First-principles data

Compound, Space group, Theory, Remark, "Energy of mixing ΔE_mix (reference states: Nb3Pt and Zr3Pt, both in space group Pm-3n) [meV atom⁻¹]"
rhombohedral Zr3Nb3Pt2 intermetallic, "R32, rhombohedral", SCAN, doubtful: it includes the strain energy of another functional's geometry, -13.02